Calculated properties

According to r²SCAN ΔSCF, an O atom (neighbours Ga at 1.82 Å (which has 4 O), Zn at 1.97 Å (3 O), Zn at 2.02 Å (5 O); 2.73 Å from the defect) at an O vacancy holding one H (charge +1; as H on metal; the missing O was bonded to 1 In, 1 Ga and 1 Zn; nearest metals In at 1.7 Å, Ga at 2.1 Å, Zn at 2.2 Å, Zn at 2.8 Å and Ga at 3.0 Å) in amorphous InGaZnO4 (cooled at 3 K/ps) (remark: not checked against measurements; a learned potential made the glass; without the cell's charged background, about 0.2 eV higher per unit of positive charge) has an O 1s core-level binding energy shift relative to the O average in the defect-free film of -0.19 eV.